Simulation summary

K2CaPbO4 (P2/m); mBJ; conduction-band effective mass: 0.60 m0
SnPb2S2I2 (C2/m); r²SCAN+SOC; conduction-band effective mass: 0.36 m0
AgAuCaGeTe4 (I-4); GAM (remark: doubtful: the gap is so narrow that the bands may be inverted); conduction-band effective mass: 0.07 m0
SrCP2 (R-3m); PBEsol; conduction-band effective mass: 0.23 m0
lanthanum fluoroselenide (LaSeF) (P6_3mc); PBEsol; conduction-band effective mass: 1.57 m0
In3GaAlN5 (R3m); r2SCAN; conduction-band effective mass: 0.08 m0
Cu2TeCl6 (R-3); r²SCAN+D4; conduction-band effective mass: 0.88 m0
Cd8S2Te5Se (P1); PBEsol; conduction-band effective mass: 0.07 m0